First-principles data

## Ti2Fe4SnC [P4/mmm]
DFT (r2SCAN) results
DOS at the Fermi level: 0.097 states/eV per atom